DFT results

InGaZnO4 (P2/m), technetium on the gallium site, Ga and Zn ordered in rows, charge +3, spin 1/2, about Cs symmetry, nucleus: Tc with 5 O at 1.76 to 2.11 Å, part of the defect and with the most spin by DD-PBE0 on HSE06 geometries (remark: not checked against measurements) → quadrupole coupling eQVzz/h of ⁹⁹Tc 37.4 MHz
diamond cubic Si (Fd-3m), Tc on Si's site, charge 0, spin 1/2, about D2d symmetry, nucleus: Tc with 4 Si at 2.37 Å, part of the defect and with the most spin by DFT-HSE06 (remark: not checked against measurements) → quadrupole coupling eQVzz/h of ⁹⁹Tc -33.2 MHz, EFG asymmetry (Vxx − Vyy)/Vzz 0.00
α-quartz SiO2 (P3221), Tc on Si's site, charge +2, spin 1/2, about C2 symmetry, nucleus: Tc with 4 O at 1.74 to 1.75 Å, part of the defect and with the most spin by DFT-HSE06 (remark: not checked against measurements; the sign means little, as η is near 1) → quadrupole coupling eQVzz/h of ⁹⁹Tc 14.9 MHz, EFG asymmetry (Vxx − Vyy)/Vzz 0.93